[GGA-PBEsol] intermetallic MgCu9In2 (C2/m), neutral vacant Cu site (VCu) (site 2 of 3), 36-atom cell: density of states N(E) averaged over approximately E_F ± 0.4 eV = 0.369 states/eV per atom
[WC] Y4Ag (I4/mmm), (101) surface, 3.5 Å film: density of states N(E) averaged over approximately E_F ± 0.2 eV = 2.203 states/eV per atom